- smithsonite (zinc(II) carbonate): PBE0 calculated minimum direct band gap 7.510 eV
- rock-salt indium(II) telluride: PBEsol density of states within about 0.2 eV of the Fermi energy 0.489 states/eV per atom, ⟨vF⟩ 9.486 10⁵ m/s, direction-averaged Drude plasma frequency 6.562 eV, (ρλ)_avg over directions 12.12 10⁻¹⁶ Ω m²